Relaxed structures from a DFT study of ZnEt2 adsorbed on bare tetragonal W2N(001), of the β-Mo2N type

They can include metastable forms and reference structures, such as a clean host or a free molecule. Learned potentials proposed many of the starting structures, and made any amorphous part.

A slab (4 C, 10 H, 32 N, 64 W and 1 Zn atoms), relaxed in vdW-DF2 with the first 48 atoms held:
111
Lattice="12.4571 0 0 0 12.4571 0 0 0 30.879" pbc="T T F"
W 3.115 0 5.146
W 9.343 0 5.146
W 0 3.115 5.146
W 6.228 3.115 5.146
W 3.115 6.228 5.146
W 9.343 6.228 5.146
W 0 9.343 5.146
W 6.228 9.343 5.146
N 4.671 1.557 5.294
N 10.9 1.557 5.294
N 1.557 4.671 5.294
N 7.786 4.671 5.294
N 4.671 7.786 5.294
N 10.9 7.786 5.294
N 1.557 10.9 5.294
N 7.786 10.9 5.294
W 0 0 5.441
W 6.228 0 5.441
W 3.115 3.115 5.441
W 9.343 3.115 5.441
W 0 6.228 5.441
W 6.228 6.228 5.441
W 3.115 9.343 5.441
W 9.343 9.343 5.441
W 1.557 1.557 7.164
W 7.786 1.557 7.164
W 4.671 4.671 7.164
W 10.9 4.671 7.164
W 1.557 7.786 7.164
W 7.786 7.786 7.164
W 4.671 10.9 7.164
W 10.9 10.9 7.164
N 3.115 0 7.311
N 9.343 0 7.311
N 0 3.115 7.311
N 6.228 3.115 7.311
N 3.115 6.228 7.311
N 9.343 6.228 7.311
N 0 9.343 7.311
N 6.228 9.343 7.311
W 4.671 1.557 7.458
W 10.9 1.557 7.458
W 1.557 4.671 7.458
W 7.786 4.671 7.458
W 4.671 7.786 7.458
W 10.9 7.786 7.458
W 1.557 10.9 7.458
W 7.786 10.9 7.458
W 0.003 0.014 9.254
N 1.545 1.543 9.318
W 6.206 12.443 9.282
N 7.764 1.533 9.365
W 3.086 3.102 9.427
W 9.336 3.123 9.409
N 4.662 4.68 9.354
N 10.903 4.655 9.358
W 0.002 6.227 9.376
W 6.227 6.242 9.358
N 1.548 7.785 9.353
N 7.797 7.796 9.358
W 3.126 9.349 9.416
W 9.368 9.364 9.444
N 4.662 10.907 9.36
N 10.914 10.928 9.376
W 9.378 0.029 9.688
W 3.109 0.05 9.707
W 0.066 3.112 9.703
W 6.247 3.136 9.652
W 3.12 6.234 9.66
W 9.361 6.239 9.657
W 6.215 9.33 9.663
W 12.44 9.331 9.697
W 10.968 1.421 11.345
W 4.762 1.518 11.31
W 1.529 4.738 11.331
W 7.731 4.734 11.317
W 4.726 7.744 11.324
W 10.959 7.675 11.317
W 1.487 10.958 11.28
W 7.698 10.996 11.346
W 4.682 4.646 11.419
W 10.878 4.627 11.423
W 1.63 7.85 11.424
W 7.792 7.797 11.426
W 4.564 10.794 11.436
N 6.204 0.024 11.476
W 7.935 1.722 11.46
N 0.041 12.453 11.464
W 1.736 1.722 11.586
W 10.718 10.699 11.591
N 3.197 3.211 11.731
N 9.374 3.225 11.703
N 0.035 6.223 11.67
N 6.214 6.235 11.674
N 9.267 9.21 11.716
N 3.107 9.314 11.752
Zn 9.256 0.059 13.144
H 11.499 9.002 13.662
C 11.285 10.086 13.714
C 1.727 1.622 13.808
H 0.948 10.699 13.763
H 1.731 0.56 14.08
H 2.685 2.018 14.167
H 12.054 1.961 14.272
H 0.586 3.412 14.381
H 10.42 10.151 14.382
C 0.033 10.77 14.384
C 0.584 2.333 14.573
H 12.311 11.834 14.552
H 0.294 10.311 15.345
H 0.671 2.189 15.657

A slab (32 N and 64 W atoms), relaxed in vdW-DF2 with the first 48 atoms held:
96
Lattice="12.4571 0 0 0 12.4571 0 0 0 30.879" pbc="T T F"
W 3.115 0 5.146
W 9.343 0 5.146
W 0 3.115 5.146
W 6.228 3.115 5.146
W 3.115 6.228 5.146
W 9.343 6.228 5.146
W 0 9.343 5.146
W 6.228 9.343 5.146
N 4.671 1.557 5.294
N 10.9 1.557 5.294
N 1.557 4.671 5.294
N 7.786 4.671 5.294
N 4.671 7.786 5.294
N 10.9 7.786 5.294
N 1.557 10.9 5.294
N 7.786 10.9 5.294
W 0 0 5.441
W 6.228 0 5.441
W 3.115 3.115 5.441
W 9.343 3.115 5.441
W 0 6.228 5.441
W 6.228 6.228 5.441
W 3.115 9.343 5.441
W 9.343 9.343 5.441
W 1.557 1.557 7.164
W 7.786 1.557 7.164
W 4.671 4.671 7.164
W 10.9 4.671 7.164
W 1.557 7.786 7.164
W 7.786 7.786 7.164
W 4.671 10.9 7.164
W 10.9 10.9 7.164
N 3.115 0 7.311
N 9.343 0 7.311
N 0 3.115 7.311
N 6.228 3.115 7.311
N 3.115 6.228 7.311
N 9.343 6.228 7.311
N 0 9.343 7.311
N 6.228 9.343 7.311
W 4.671 1.557 7.458
W 10.9 1.557 7.458
W 1.557 4.671 7.458
W 7.786 4.671 7.458
W 4.671 7.786 7.458
W 10.9 7.786 7.458
W 1.557 10.9 7.458
W 7.786 10.9 7.458
W 0 0 9.348
W 6.229 0 9.347
W 0 6.229 9.347
W 6.228 6.229 9.349
N 1.552 1.552 9.361
N 7.781 1.552 9.362
W 3.113 3.115 9.421
W 9.342 3.115 9.42
N 4.677 4.678 9.361
N 10.906 4.677 9.362
N 1.552 7.78 9.361
N 7.781 7.78 9.361
W 3.115 9.342 9.42
W 9.343 9.342 9.42
N 4.677 10.905 9.362
N 10.906 10.906 9.361
W 3.116 0.001 9.68
W 0.003 3.117 9.68
W 6.228 3.114 9.68
W 3.113 6.227 9.681
W 9.345 6.231 9.681
W 6.229 9.344 9.68
W 12.454 9.34 9.68
W 9.341 12.455 9.68
W 4.737 1.491 11.333
W 10.966 1.491 11.33
W 1.491 4.737 11.335
W 7.72 4.737 11.331
W 4.737 7.72 11.332
W 10.966 7.72 11.335
W 1.491 10.966 11.331
W 7.72 10.966 11.333
W 1.649 1.648 11.442
W 7.877 1.648 11.442
W 4.582 4.58 11.442
W 10.808 4.579 11.442
W 1.649 7.879 11.442
W 7.876 7.876 11.442
W 4.579 10.809 11.442
W 10.808 10.809 11.441
N 0 0 11.591
N 6.229 -0.001 11.59
N 0 6.228 11.59
N 6.229 6.229 11.592
N 3.115 3.115 11.752
N 9.342 3.114 11.753
N 3.115 9.343 11.753
N 9.342 9.343 11.751
